Calculated properties

near-interfacial V_O in a stack of nitrided SiO2 on the polar basal planes of 4H-SiC, defect 4.3 Å deep in amorphous SiO2 from interface no. 2, nitridated SiO2 on the C face of (000-1) 4H-SiC, at a site bound to 2 Si
functional: HSE06
remark: one site in one model; not converged with the cell's size; this method missed its lab check
trap energy E_T − E_V for the +2/0 transition, with E_V of 4H-SiC: 0.21 eV
ε(+2/0) relative to the conduction band minimum of 4H-SiC, measured downward: 2.93 eV
ε(+2/0) − E_VBM, a-SiO2: 2.52 eV
E_C − E_t (+2/0, a-SiO2): 4.95 eV